First-principles data

Formula, Symmetry, System, experimental value, Functional, Remark, Result
Zr6IrCu5, Cmmm, "(010) surface, 13.6 Å film", -, r2SCAN, -, electronic density of states near the Fermi level (within about 0.2 eV) 0.946 states/eV per atom
Rh₄Zn₃Sb, No. 139, -, -, PBEsol, -, electronic density of states near the Fermi level (within about 0.4 eV) 0.274 states/eV per atom
Mg₃Ga₂O₆, No. 160, "neutral vacancy on the O sublattice (site 3 of 6), relative to the pure elements, supercell of 33 atoms", -, r2SCAN, -, defect formation energy 4.31 eV
wurtzite GaN, P63mc, -, band gap = 3.3 eV (wurtzite), TASK, -, calculated largest gap near EF 3.006 eV; calculated gap between the highest occupied and lowest unoccupied levels 3.006 eV
Mg₄N₂HF, No. 74, -, -, HSE06, -, median photon energy of the optical transitions 8.243 eV
Ta₆Co₇ mu phase, -, "substitutional Ni on the Co site (6-fold site), 1 in every 28 substituted", -, r2SCAN, -, electronic density of states near the Fermi level (within about 0.4 eV) 1.076 states/eV per atom
Pt₄SeS₇, No. 6, -, -, HSE06+D3, -, enthalpy of mixing ΔH_mix from the R3̄m end members PtS₂ and PtSe₂ 3.946 meV/atom
RuNi₅ (0 1 0), No. 59, 15.0 Å thick film, -, PBEsol, -, surface energy σ 2.53 J m⁻²
Mg2Zn2STe3, Pm, "I substituting for S, 1 in 4", -, r2SCAN, doubtful, substitution energy E_sub 2.18 eV
Sn₂S₃Se, No. 2, -, -, r2SCAN+rVV10, "doubtful: differences from other cells or methods may come from unequal k-meshes, smearings or other settings", directionally averaged hole effective mass (harmonic mean) 0.669 mₑ
chalcopyrite CuGaS₂, No. 122, "substitutional Sn on the Ga site, 1 in every 8 substituted", -, optB86b-vdW, doubtful, net spin magnetic moment per cell 0.109 μB; highest spin moment of any atom 0.019 μB
NbV₂C, No. 63, -, -, PET-OMAD-S (machine-learned potential), -, E_f -0.43 eV/atom
LiBeN (0 0 1), No. 14, 4.7 Å thick film, -, PET-OMat-S (machine-learned potential), -, surface energy σ 2.37 J m⁻²
CrAsSe, P213, -, -, HSE06, -, unit cell dimension a 6.117 Å
Ta₅Nb₄Pd (1 0 1), No. 123, 12.8 Å thick film, -, r2SCAN, -, electronic density of states near the Fermi level (within about 0.2 eV) 0.946 states/eV per atom
CsCaAt3, P63/mmc, -, -, HSE06, -, calculated largest gap near EF 3.585 eV; calculated gap between the highest occupied and lowest unoccupied levels 3.585 eV
Ga₃Al₂P₂As₃, No. 5, "substitutional Cd on the Ga site (next to 3 As and 1 P), 1 in every 9 substituted", -, r2SCAN+rVV10, doubtful: it includes the strain energy of another functional's geometry, substitution energy E_sub 1.58 eV
Cu₄ZrS₄ (0 0 1), No. 121, 21.4 Å thick film, -, LDA, -, E_vac − E_VBM 5.93 eV
Mg₂Zn₃STe₄, No. 160, -, -, LDA, -, bulk modulus B0 51 GPa
BaAuZn₂Ge, No. 107, "substitutional In on the Au site, 1 in every 5 substituted", -, BEEF-vdW, -, electronic density of states near the Fermi level (within about 0.4 eV) 0.382 states/eV per atom
Nb2W2Mo, Fmm2, "(010) surface, 9.0 Å film", -, HISS, -, WF 4.81 eV
V₃CrSe₈, No. 166, "substitutional S on the Se site (next to 1 Cr and 2 V), 1 in every 16 substituted", -, HISS, -, net spin magnetic moment per cell 11.78 μB; highest spin moment of any atom 3.056 μB
chalcopyrite AgGaSe₂, -, "substitutional P on the Se site, 1 in every 16 substituted", "undoped AgGaSe2 (chalcopyrite, I-42d): band gap = 1.8 eV (298 K)", r2SCAN0, doubtful, calculated largest gap near EF 1.542 eV
SrAuAs (112̄0), No. 187, 8.9 Å thick film, -, r2SCAN+SOC, -, E_vac − E_VBM 3.75 eV
K₂InGaTe₄, No. 82, -, -, PBEsol+D3(BJ), doubtful: it relaxed to a cell whose proportions differ from the given one's by over 8%, directionally averaged hole effective mass (harmonic mean) 0.331 mₑ
SrCoZnP (1 0 1), No. 129, 7.0 Å thick film, -, PBEsol, -, calculated band gap 0.00 eV
InPd₂SnBi, No. 12, -, -, LDA, -, electronic density of states near the Fermi level (within about 0.4 eV) 0.418 states/eV per atom
TiS, No. 187, "substitutional Mo on the Ti site, 1 in every 18 substituted", -, HSE06, -, electronic density of states near the Fermi level (within about 0.4 eV) 0.223 states/eV per atom
Ti₃Pt₂NiGe₃ (112̄0), No. 156, 8.2 Å thick film, -, N12-SX, -, electron affinity χ 3.83 eV
Mg₃Pt₄Zn, No. 12, "substitutional Hg on the Zn site, 1 in every 4 substituted", -, HSE06, -, substitution energy E_sub 1.18 eV
α-cristobalite GeO2, P41212, "(001) surface, 10.8 Å film", -, r2SCAN+D3(BJ), doubtful: it includes the strain energy of another functional's geometry, surface energy σ 1.79 J m⁻²
V₃Ru₅, No. 55, "substitutional Fe on the vanadium site (8-fold site), 1 in every 12 substituted", -, HSE06, -, electronic density of states near the Fermi level (within about 0.4 eV) 0.350 states/eV per atom; spin polarization P close to the Fermi level 4.45 %; net spin magnetic moment per cell 3.978 μB; highest spin moment of any atom 3.473 μB